First-principles data

formula & symmetry & method & remark & energy of mixing from Ga2Al3As2Sb3 and Ga2Al3As2P3 in the Cm structure [meV/atom] \\
\hline
Ga2Al3As2Sb2P & Cm, monoclinic & rSCAN & doubtful: it includes the strain energy of another functional's geometry & 24.96 \\